compound; symmetry; functional; remark; ΔEf [eV/atom]
cobalt platinum silicide CoPtSi4; R-3m, no. 166; PBEsol; doubtful: it includes the strain energy of another functional's geometry; -0.6
Ti7CN6; R-3m, no. 166; PBEsol; -; -1.8